Computed values

## Si: the Si(001) surface with 1 Br, 1 Cl and 2 H added, structure 6870ba
PBEsol results
energy relative to the starting structure: -1.28 eV

## HfO2: monoclinic HfO2 with 1 Al and 1 H added, and 1 Hf and 2 O removed, structure 462991
PBEsol results
energy relative to the starting structure: -3.10 eV